Calculated properties

* Pd5Au3 (No. 65): HSE formation energy -0.1 eV/atom
* FeMoCo16 (No. 12): HSE (remark: doubtful: it includes the strain energy of another functional's geometry) formation energy 0.0 eV/atom